Calculated properties

RPBE run on Cu (Fm-3m, No. 225), ordered alloy with Sc substituting for 1 of 16 Cu atoms, neutral Im-3m Cu15Sc cell, [110] uniaxial tensile loading, all other stresses relaxed to zero (remark: not checked against measurements; earlier instabilities weren't tested) finished: ideal tensile strength (first maximum of the true stress) = 3.36 GPa, critical engineering strain εc at peak tensile stress = 6.2 %, change in ideal tensile strength relative to the pure host = -24.1 %
optB86b-vdW run on bilayer of GaSe-type Ga2SSe (Se-Ga-Ga-S from the bottom) on ZrS2 in AbC BccB stacking, site letters run upward, cations lowercase and anions uppercase, layers constrained to equal in-plane lattice constants (remark: not checked against measurements) finished: out-of-plane potential difference (top minus bottom, in vacuum) = -181.8 mV, interlayer shear mode of rigid layers = 13.1 cm^-1, wavenumber of the rigid-layer breathing mode = 33.2 cm^-1
r2SCAN run on Ru (P6_3/mmc, No. 194), cleavage along a (0001) plane doped with Co at Ru sites, 1 Co per 2 primitive in-plane unit cells (planar density 7.9 × 10¹⁴ cm⁻²), electrically neutral cell, fracture plane between layers initially 2.13 Å apart (remark: not checked against measurements) finished: change in rigid work of separation per Co atom relative to the pure crystal = -0.43 eV, ideal cleavage strength (rigid separation) = 36.3 GPa, peak traction change Δσ_max/σ_max,0 relative to the pure crystal = -8.5 %
r2SCAN ΔSCF on r2SCAN+rVV10 geometries run on bare Mo(110), W atom (in Cl3OW; bonded to O and 3 Cl, and to 2 Mo of the surface) of reacted WOCl4 (split into Cl3OW (on Mo) and Cl (on Mo)), coverage 0.89 per nm² (remark: not checked against measurements; other products may be lower; less sure for a transition metal in a compound) finished: ΔBE(W 4f7/2) vs. W bonded to O and 4 Cl in WOCl4(g) (adsorbate-free surface work function added) = -6.20 eV, initial-state part of the W 4f7/2 shift (relative to W bonded to O and 4 Cl in gaseous WOCl4, after adding the adsorbate-free surface's work function) = -2.79 eV, final-state (screening) part of the W 4f7/2 shift (relative to W bonded to O and 4 Cl in gaseous WOCl4, after adding the adsorbate-free surface's work function) = -3.41 eV
LC-ωPBE-D3(BJ)/SMD//B3LYP-D4 run on H3O⁺-promoted hydrolysis in water of the Ge-O bond in GeF3-OSi(OH)3, a cluster model of germanium silicate, 3 additional explicit H₂O, etchant at 1 mol L⁻¹, associative reaction path (remark: this method missed its lab check) finished: complexation free energy at 25 °C (reactant complex minus separated reactants) = 37.8 kJ/mol, first transition-state free energy with respect to infinitely separated reactants (germanium–oxygen bond formation and hydrogen transfer, 25 °C) = 38.0 kJ/mol, free energy of intermediate 1 (adduct) at 25 °C with respect to the separated reactants = 12.8 kJ/mol, Gibbs free energy of TS2 (Ge–O bond formation) relative to the separated reactants at 25 °C = 25.3 kJ/mol, G(INT2, adduct) − G(separated reactants) at 25 °C = 0.9 kJ/mol, G(INT3, adduct) − G(separated reactants) at 25 °C = 0.0 kJ/mol
r2SCAN run on non-crystalline Ga-Zn oxide of metal composition Ga:Zn = 5:1, O atom (neighbours Ga at 1.87 Å (which has 4 O), Ga at 1.89 Å (4 O), Ga at 1.91 Å (4 O)), defect-free quenched configuration #6 (remark: not checked against measurements; a learned potential made the glass) finished: O 1s binding energy shift without final-state effects, relative to the O average in the defect-free film = 0.76 eV
PBEsol ΔSCF on r2SCAN+rVV10 geometries run on fluorinated (001) surface of monoclinic HfO2 with a bridging F coverage of 7.6 nm⁻², Cl atom (bonded to Hf of the surface) of reacted SiCl4 (split into Cl3Si (on Hf and O) and Cl (on Hf)), adsorbate coverage of 0.95 per nm² (remark: its lab check passed, but had no case like this; one of several forms of this termination; the surface is metastable, as it has a lower form; other products may be lower) finished: BE(Cl 2p3/2) relative to E_vac of the surface prior to adsorption (single-line experimental calibration) = 203.69 eV
LC-ωPBE-D3(BJ)/SMD//B3LYP-D4 run on aqueous cleavage of the Si-O bond of Si(OH)3-OAs(OH)2 (a cluster model of arsenic-doped oxide) by F⁻ with NH4⁺, 3 additional explicit water molecules, 1 M preassociated etchant, associative pathway (remark: this method missed its lab check) finished: complexation free energy at 25 °C (reactant complex minus separated reactants) = 7.1 kJ/mol, free energy of the Si–F bond-forming transition state TS1 relative to the isolated reactants at 25 °C = 40.3 kJ/mol, G_rel of the intermediate (adduct, 25 °C, separated reactants as reference) = 25.8 kJ/mol, Gibbs energy at 25 °C of the second transition state, where the silicon–oxygen bond breaks, referenced to infinitely separated reactants = 51.8 kJ/mol, free energy of the product complex with respect to the isolated reactants at 25 °C = 30.8 kJ/mol
r2SCAN on r2SCAN+rVV10 geometries run on amorphous phase of Ta3N5, reaction Ta-N + HCl → Ta-Cl + H-N of one molecule with one Ta-N bond, attack on the Ta of an TaN5 unit at one 1.92 Å bond chosen for a low saddle point, leaving N shared by 3 Ta at 104° and 141° to that bond (remark: the same calculation in r2SCAN+rVV10 missed its lab check on reaction energies; a learned potential made the glass; other bonds change too; the search is unsure in glasses with a metal; the molecule falls apart with no barrier; the attacked bond doesn't fully break) finished: reaction energy ΔE referenced to the isolated molecule and the bare glass, negative if favorable = 0.55 eV
r2SCAN+rVV10 run on LaF3 (0001) surface, ligand transfer F* + Al(C2H5)3 → C2H5* + AlF(C2H5)2, which hands C2H5 to a top La atom (originally bonded to 9 F), lateral cell area of 1.33 nm² finished: interatomic C-La distance in the activated complex (bond made by the reaction) = 2.62 Å, interatomic Al-F distance in the activated complex (bond made by the reaction) = 1.80 Å, interatomic Al-C distance in the activated complex (bond cleaved by the reaction) = 2.60 Å, minimum possible magnitude of the TS imaginary frequency = 177 cm^-1
LAK on r2SCAN geometries run on a-In–Ga–Zn–O with cation ratio In:Ga:Zn = 3:1:2, O atom (bonded to 3 In and 1 Zn; 3.87 Å from the defect) at an O vacancy holding one H (charge +1; as H on metal; the missing O was bonded to 1 In and 2 Zn; nearest metals Zn at 1.9 Å, Zn at 2.0 Å, In at 2.1 Å, In at 3.3 Å and Ga at 3.4 Å) (remark: such values missed their lab check; a learned potential made the glass) finished: NQCC C_Q for ¹⁷O = -2.61 MHz
HSE06 ΔSCF run on Si4O5N2/Si(001), O atom (bonded to 2 Si at 1.62 to 1.64 Å with an angle of 136°; 2.7 Å from the defect's centre; 0.1 Å into the Si from the interface) at interstitial O (charge 0; 0.5 Å into the Si from the interface) in a stack (remark: atoms' shifts narrowly missed their lab check; one small model of the interface; includes this model's interface dipole) finished: oxygen 1s binding energy minus its average over the interior of the amorphous Si4O5N2 lacking the defect = -0.84 eV